DFT results

When HfZrFeCo intermetallic [F-43m] is calculated with r2SCAN, the density of states at the Fermi level is 0.45 per eV per atom.
We ran HSE06 on CsPu2Br6 [C2/m] and found that its computed E_gap is 0.6 eV.
When Cr2Ni9Rh intermetallic [P4/mmm] is calculated with r2SCAN, the colour parameter L* is 83, the redness (a*) is 1, the b* coordinate in CIELAB colour space is -1 and the chroma (C*_ab) is 2.
We ran r2SCAN on Ba2NiPtN (barium nickel platinum nitride) [P4/mmm] and found that its V/N is 23 Å^3/atom.
When NaAgC2 (sodium silver carbide) [P4/mmm] is calculated with r2SCAN, the E(VB) − E(VB−1) is 2.47 eV.
When C10H11N3O2 [P-1] is calculated with r²SCAN+SOC, the valence-band spin splitting Δ_v is 0.00 meV, the VB spin-splitting coefficient α is 0.00 eV Å, the spin splitting Δ_CB is 0.00 meV and the coefficient α of the linear-in-k spin splitting in the conduction band is 0.00 eV Å.
We ran r2SCAN on ScZn11Ga intermetallic [C2/m] and found that its shear modulus μ is 55.3 GPa, its Young modulus is 139 GPa, its Poisson coefficient is 0.25, its ρ_calc is 7.15 g/cm^3, its bulk modulus is 93.9 GPa and its universal anisotropic index is 0.20.
We ran r2SCAN on HfBeB (hafnium beryllium boride) [P-6m2] and found that its V/N is 11 Å^3/atom.
We ran r2SCAN on KBaYSi2O7 [P21/c] and found that its electronic band gap at the r2SCAN level without SOC is 5.49 eV.
When VCaOSe2 [C2/m] is calculated with r2SCAN, the ρ_calc is 4.83 g/cm^3.
We ran r2SCAN on milotaite (PdSbSe) and found that its free-carrier plasma energy without interband screening is 2.91 eV, its lowest plasmon energy ħω_pl is 6.22 eV, its solar absorptivity of the opaque material is 47 %, its luminous transmittance of a 10 nm thick film is 29 % and its mean imaginary dielectric constant ε₂ due to interband transitions at wavelengths of 800 to 2500 nm is 33.
When Li2BaHfCl8 [C2/m] is calculated with HSE06, the computed E_g^dir is 4.79 eV, the computed E_g^SOC is 4.77 eV and the computed lowest direct energy gap with spin–orbit effects is 4.77 eV.